MgPtZn2 (space group I4/mmm, no. 139) was studied in PBEsol + spin-orbit coupling, where its energy below which phonons contribute half of the electrical resistivity at 77 K equals 9.7 meV.
Ta2Te3 (space group C2/m, no. 12) was studied in PBEsol + spin-orbit coupling, where its energy below which phonons contribute half of the electrical resistivity at 77 K equals 9.9 meV.
Within r2SCAN, HoPtAl (space group Pnma, no. 62) is found to have an energy below which phonons contribute half of the electrical resistivity at 77 K of 9.8 meV.
Within PBEsol + spin-orbit coupling, D03 TaW3 is found to have an energy below which phonons contribute half of the electrical resistivity at 77 K of 20 meV.
Within r2SCAN, β′-AgZn (space group Pm-3m, no. 221) is found to have an energy below which phonons contribute half of the electrical resistivity at 77 K of 7.4 meV.
L12 TaRh3 was studied in PBEsol + spin-orbit coupling, where its energy below which phonons contribute half of the electrical resistivity at 77 K equals 20 meV.
anti-CdI2-type Ti2O (space group P-3m1, no. 164) was studied in r2SCAN, where its energy below which phonons contribute half of the electrical resistivity at 77 K equals 27 meV.
Within r2SCAN, RhTe (space group P63/mmc, no. 194) is found to have an energy below which phonons contribute half of the electrical resistivity at 77 K of 10 meV.
SrMg (space group Pm-3m) was studied in r2SCAN, where its energy below which phonons contribute half of the electrical resistivity at 77 K equals 11 meV.
Ni2Zn3Ge (space group Fd-3m) was studied in r2SCAN, where its energy below which phonons contribute half of the electrical resistivity at 77 K equals 13 meV.
Nb3Si2 (space group P4/mbm, no. 127) was studied in r2SCAN, where its energy below which phonons contribute half of the electrical resistivity at 77 K equals 18 meV.
Within r2SCAN, V7Si (space group I4/mmm) is found to have an energy below which phonons contribute half of the electrical resistivity at 77 K of 18 meV.
Within r2SCAN, Nb7Ru6B8 (space group P6/m, no. 175) is found to have an energy below which phonons contribute half of the electrical resistivity at 77 K of 20 meV.
Within r2SCAN, CoSbTe (space group Pmn21, no. 31) is found to have an energy below which phonons contribute half of the electrical resistivity at 77 K of 16 meV.
Within r2SCAN, skutterudite LaPt4Ge12 is found to have an energy below which phonons contribute half of the electrical resistivity at 77 K of 9.1 meV.
Within r2SCAN, Zr2Mo2C3 (space group C2/m) is found to have an energy below which phonons contribute half of the electrical resistivity at 77 K of 19 meV.